Simulation summary

Task: estimate the HSE06 ΔSCF on r2SCAN+rVV10 geometries result for a C atom (in a molecule with no bond to the surface; bonded to 2 H and 2 C; C-C 1.52 Å) of intact adsorbed butanal on α-cristobalite SiO2(101) surface with 4.9 single silanol groups per nm² (adsorbed at an areal density of 0.61/nm²) (remark: its lab check passed, but had no case like this; at best metastable, as a reacted form is lower).
Answer: core-level C 1s binding energy (from the vacuum level of the adsorbate-free surface, calibrated to one measured line) 290.79 eV